Computed values

* unsupported 10-cation-layer (111) slab cleaved from ferroelectric o-ZrO$_2$ (Pca21), polarization along c, 1 OH⁻ adsorbed on the positive surface and 1 H⁺ on the negative surface per 46 Å² cell: r²SCAN+rVV10 (remark: not checked against measurements) mean distance from OH to its 2 neighboring cations at the surface with negative polarization charge 2.22 Å, average net Bader charge of 2-fold cation-coordinated OH at the negative polar surface -0.71 e
* gaseous CF2BrCF2Br⁺, doublet, cation of: 1,2-dibromotetrafluoroethane: ωB97X-D3(BJ) C–Br bond length 1.998 Å, C–F bond length 1.309 Å, C–C interatomic distance 1.565 Å
* S substituting for Si at the Σ3 (112)[1-10] symmetric tilt grain boundary in fluorite CoSi2, solute coverage 2.89 atoms/nm²: r²SCAN + Landauer transport (remark: this method missed its lab check on pure metals' clean boundaries; the solute changed the boundary's structure; may not be converged) solute contribution to the specific grain boundary resistance -0.34 fΩ m², ASR (area-specific resistance) 1.36 fΩ m², ⟨R⟩, average electron reflection probability 52.6 %, area-normalized Landauer conductance 0.3853 ×10¹⁵ S/m²
* gas-phase reaction Hf(NMe2)3(dmp) → Hf(NMe2)3 + dmp, dmp: 3-dimethylaminopropyl: a collision-limit estimate on ωB97M(2)//PBE0-D3(BJ) (remark: not checked against measurements) log10(k∞,max/s⁻¹) at 200 °C -19.3, log10(k∞,max/s⁻¹) at 300 °C -12.2, log10(k∞,max/s⁻¹) at 400 °C -7.1